Relaxed structures from a DFT study of the recoil ejection of In from the surface of bare bixbyite In2O3(111)

They can include metastable forms, forms that only their symmetry keeps from distorting, and reference structures, such as a clean host or a free molecule. Many lattices were held, and may come from another functional. Learned potentials proposed many of the starting structures, and made any amorphous part.

A slab (48 In and 72 O atoms), relaxed in r2SCAN with the first 40 atoms held:
120
Lattice="14.3236 0 0 -7.1618 12.4046 0 0 0 21.9" pbc="T T F"
O -0.072 6.263 2
O 1.769 9.211 2
O -1.705 9.331 2
O 3.417 6.011 2.369
O -3.668 6.436 2.37
O 0.243 12.359 2.369
O 10.505 0.03 2.508
O 8.788 2.981 2.468
O 1.933 3.287 2.507
O 5.347 3.3 2.468
O 7.343 6.12 2.468
O 9.039 9.083 2.508
In -0.003 8.268 2.784
In 6.966 1.944 2.857
In 9.152 5.06 2.857
In 5.36 5.396 2.857
In -1.804 5.543 2.966
In 3.259 8.071 2.965
In -1.462 11.191 2.966
In 10.611 2.016 3.104
In 3.6 2.203 3.105
In 1.517 5.307 3.093
In 7.267 8.181 3.105
In -3.327 8.433 3.094
In 1.802 11.065 3.093
In 0.326 2.225 3.333
In -5.4 11.005 3.333
In 5.067 11.575 3.333
O 1.904 0.682 3.372
O 12.776 1.308 3.37
O 6.798 10.41 3.373
O 5.116 0.781 3.595
O 11.085 4.04 3.595
O 5.277 7.579 3.595
O -0.346 4.232 3.854
O 3.665 9.989 3.854
O -3.326 10.585 3.854
O 1.596 7.308 4.069
O -1.633 7.364 4.07
O 0.03 10.133 4.07
O 7.219 2.193 4.974
O 5.448 5.048 4.974
O 8.806 5.155 4.974
O 10.514 1.82 5.247
O 3.475 2.382 5.247
O 7.485 8.197 5.248
O 1.927 4.866 5.392
O -3.916 8.295 5.39
O 1.976 11.641 5.391
O 0.304 1.986 5.48
O -5.601 11.14 5.48
O 5.278 11.677 5.481
In 5.353 1.286 5.773
In 10.524 3.994 5.772
In 5.597 7.117 5.773
In 2.041 0.827 5.864
In 12.578 1.355 5.865
In 6.851 10.215 5.864
In -0.011 4.135 5.996
In 7.155 4.131 5.997
In -3.587 10.336 5.997
In 3.575 10.33 5.996
In 1.738 6.913 6.128
In -2.049 7.437 6.13
In 0.298 10.454 6.13
In 8.724 1.143 6.231
In 3.785 4.271 6.233
In 8.965 6.983 6.233
O -0.311 6.288 6.523
O 1.865 8.992 6.523
O -1.568 9.527 6.522
O -1.941 3.405 6.605
O 5.175 9.021 6.604
O -3.248 12.374 6.602
O 6.835 0.065 6.755
O 10.844 5.887 6.753
O 3.797 6.446 6.753
O 5.51 3.111 7.029
O 8.863 3.218 7.028
O 7.099 6.068 7.029
O 1.632 0.904 7.922
O 12.722 0.961 7.923
O 7.125 10.536 7.922
O 0.333 4.03 8.127
O -3.842 10.097 8.128
O 3.502 10.678 8.128
O 9.043 0.688 8.405
O 3.233 4.227 8.408
O 9.202 7.487 8.407
O 1.545 6.961 8.647
O -1.907 7.584 8.645
O 0.357 10.262 8.647
In -0.326 6.044 8.67
In 2.087 9.1 8.67
In -1.767 9.663 8.67
In 7.052 0.079 8.897
In -1.526 2.961 8.91
In 10.727 6.068 8.897
In 3.704 6.256 8.896
In 5.356 9.602 8.911
In -3.835 12.243 8.91
In 11.059 0.19 9.036
In 1.795 2.73 9.036
In 8.624 9.483 9.037
In 8.958 2.874 9.143
In 5.17 3.207 9.144
In 7.353 6.321 9.144
In 14.322 0 9.228
O 6.976 2.142 9.546
O -1.932 4.981 9.51
O 8.978 4.97 9.545
O 5.527 5.29 9.546
O 3.812 8.242 9.51
O -1.884 11.585 9.51
O 3.662 1.835 9.642
O 10.9 2.254 9.641
O 6.918 8.313 9.642
O 0.066 2.008 10.01
O -5.457 11.343 10.009
O 5.387 11.458 10.011
